DFT results

ZnMn2CrO6 [R3], +1.5% biaxial strain in the (0001) plane; vdW-DF-cx; highest spin magnetic moment among all atomic sites: 3.101 μB